{"compound": "β-cuprous aluminum tetrachloride", "method": "r²SCAN+rVV10", "average phonon frequency of the Cu atoms [cm^-1]": 94, "average phonon frequency of the Al atoms [cm^-1]": 360, "average phonon frequency of the Cl atoms [cm^-1]": 185}
{"compound": "K2Cu(SO4)Cl2", "space_group": "Pnma", "method": "DFT-r2SCAN", "average phonon frequency of the K atoms [cm^-1]": 121, "average phonon frequency of the Cu atoms [cm^-1]": 167, "average phonon frequency of the S atoms [cm^-1]": 663, "average phonon frequency of the Cl atoms [cm^-1]": 158, "average phonon frequency of the O atoms [cm^-1]": 491}
{"compound": "beta-lead tellurite", "method": "DFT-r2SCAN", "average phonon frequency of the Pb atoms [cm^-1]": 76, "average phonon frequency of the Te atoms [cm^-1]": 180, "average phonon frequency of the O atoms [cm^-1]": 372}
{"compound": "MgSn3Se4", "space_group": "No. 166", "method": "r²SCAN+rVV10", "mean vibrational frequency [cm^-1]": 103, "Debye temperature from the first moment of the phonon density of states [K]": 198, "width of the widest forbidden frequency range between phonon bands [cm^-1]": 0, "zero-point vibrational energy [meV/atom]": 19.2, "constant-volume specific heat capacity at 298 K [J/g·K]": 0.280}
{"compound": "ZnMnCrS4", "space_group": "No. 74", "method": "DFT-r2SCAN", "average phonon frequency of the Zn atoms [cm^-1]": 145, "average phonon frequency of the Mn atoms [cm^-1]": 193, "average phonon frequency of the Cr atoms [cm^-1]": 233, "average phonon frequency of the S atoms [cm^-1]": 252}
{"compound": "CaNi2O3(O2)", "space_group": "No. 59", "method": "r²SCAN+U", "mean vibrational frequency [cm^-1]": 372, "Debye temperature from the first moment of the phonon density of states [K]": 714, "width of the widest forbidden frequency range between phonon bands [cm^-1]": 117, "zero-point vibrational energy [meV/atom]": 69.3, "constant-volume specific heat capacity at 298 K [J/g·K]": 0.632}
{"compound": "Cr2SeS3", "space_group": "No. 156", "method": "r²SCAN+rVV10", "average phonon frequency of the Cr atoms [cm^-1]": 271, "average phonon frequency of the Se atoms [cm^-1]": 165, "average phonon frequency of the S atoms [cm^-1]": 278}
{"compound": "iron distannide", "space_group": "No. 140", "method": "DFT-r2SCAN", "average phonon frequency of the Fe atoms [cm^-1]": 173, "average phonon frequency of the Sn atoms [cm^-1]": 113}
{"compound": "B33 ZrAl", "method": "DFT-r2SCAN", "average phonon frequency of the Zr atoms [cm^-1]": 152, "average phonon frequency of the Al atoms [cm^-1]": 275}
{"compound": "FeCo3", "space_group": "No. 123", "method": "DFT-r2SCAN", "average phonon frequency of the Fe atoms [cm^-1]": 236, "average phonon frequency of the Co atoms [cm^-1]": 213}
{"compound": "Ag6GeF12", "space_group": "R-3", "method": "DFT-r2SCAN", "mean vibrational frequency [cm^-1]": 204, "Debye temperature from the first moment of the phonon density of states [K]": 391, "width of the widest forbidden frequency range between phonon bands [cm^-1]": 92, "zero-point vibrational energy [meV/atom]": 37.9, "constant-volume specific heat capacity at 298 K [J/g·K]": 0.448}
{"compound": "CaY2Ge4O12", "space_group": "Cmme", "method": "DFT-r2SCAN", "average phonon frequency of the Ca atoms [cm^-1]": 219, "average phonon frequency of the Y atoms [cm^-1]": 184, "average phonon frequency of the Ge atoms [cm^-1]": 296, "average phonon frequency of the O atoms [cm^-1]": 463}